## wurtzite BP
r²SCAN results
B root mean square displacement (1D RMSD) at 298 K: 0.060 Å
P root mean square displacement (1D RMSD) at 298 K: 0.052 Å